When a vertical MoSeTe/W0.25Mo0.75S2 heterostructure of monolayers is calculated with r2SCAN+rVV10, the adhesion energy is 17.65 meV/Å^2, the vertical distance between the layers is 3.658 Å and the interface dipole is -0.11 eV.

We ran HSE06 on the chalcopyrite MgGeAs2(101)/tetragonal AgInS2(101) heterojunction, coincidence cell 2 (remark: this method missed its lab check) and found that its valence-band offset (MgGeAs2 minus AgInS2) is 0.64 eV and its conduction-band offset (MgGeAs2 minus AgInS2) is 0.71 eV.

When a cubic SiC2N4(111) (distorted by relaxation)/hexagonal Ru(0001) stack is calculated with r2SCAN+rVV10 (remark: this method missed its lab check), the out-of-plane ε∞ of the film is 2.41.

We ran r2SCAN+rVV10 on a rhombohedral NaTmS2(0001)/monoclinic In6S7(101) stack and found that its work of interfacial separation is 0.60 J/m2, its smallest cross-interface atomic separation is 2.47 Å and its interface dipole is -1.97 eV.

When In0.25Al0.75Sb/Zn0.5Mg0.5Te on Zn0.5Mg0.5Te(110) is calculated with HSE06+SOC (remark: this method failed a lab check: barrier for electrons), the conduction-band offset (Zn0.5Mg0.5Te minus In0.25Al0.75Sb) is 0.068 eV.

When a triclinic In4Sn3O12(001)/tetragonal NaMgAs(001) stack is calculated with r2SCAN+rVV10, the work of interfacial separation is 1.15 J/m2, the smallest cross-interface atomic separation is 2.13 Å and the interface dipole is 1.99 eV.

We ran r2SCAN on Hf3Pd on amorphous HfO2 (remark: a learned potential made the glass) and found that its separated-electrode WF is 3.599 eV and its unrelaxed interfacial separation energy per unit area is 3.853 J/m2.

We ran r2SCAN+rVV10 on TiAl(101) on YOF(0001) (rhombohedral oxyfluoride structure) and found that its interface distance d_int is 1.53 Å.